Q: What does HSE06+D3(BJ) give for trigonal ZrNbS3Te [P3m1, No. 156]?
A: The theoretical band gap E_g is 0.00 eV.

Q: What does hybrid DFT (HSE06) give for hexagonal TaSi2C3 [P63mc, No. 186]?
A: The B_0 is 222 GPa.

Q: What does DFT (PBEsol) give for trigonal Ba3STe2 [P-3m1, No. 164]?
A: The cell volume per atom is 38.3 Å³ per atom.

Q: What does optB88-vdW give for rhombohedral Cu4SrP2 [R-3m, No. 166]?
A: The formation enthalpy is -0.42 eV per atom.